DFT results

crystal; space group; system; theory; atomic volume [Å^3/atom]
zinc-blende AlP; F-43m, #216; -; r2SCAN; 20.6
CdI2-type HfTe2; -; at 0.5 GPa; rev-vdW-DF2; 30.4